crystal  symmetry  case  functional  remark  work function [eV]
(11-20)-oriented PdTeSe surface  P3m1  7.8 Å film  PBE  -  4.67
NbN  -  (10-10) film, about 10 Å thick, with Ta for the outermost Nb  RPBE  -  3.91
(10-10)-oriented Mo<sub>3</sub>CrN<sub>4</sub> surface  P-3m1  9.8 Å film  r2SCAN  doubtful  4.77
(110)-oriented Ti<sub>2</sub>CN surface  P4/mmm  10.7 Å film  PBE  -  3.44
(001)-oriented K2NiF4-type Sr<sub>2</sub>VO<sub>4</sub> surface  -  6.3 Å film  r2SCAN  -  1.92
(10-10)-oriented TiWGe surface  P-62m  18.2 Å film  r2SCAN  -  4.31
(110)-oriented L21 VMn<sub>2</sub>Al surface  -  8.1 Å film  r2SCAN  doubtful  4.46
GeBiSbTe4  R3m  sheet, 2 layers  rev-vdW-DF2  doubtful  5.37
SbAsP<sub>2</sub>  P1  nanosheet, 3 layers  PBE+D3  doubtful  3.75
(100)-oriented CoNi<sub>3</sub> surface  I4/mmm  3.5 Å film  PBEsol  -  5.03
SrNi2As2  I4/mmm  (101) surface, 7.6 Å film  PBEsol  -  4.43
(010)-oriented PdCuSn<sub>2</sub> surface  Pnnm  14.1 Å film  RPBE  -  4.11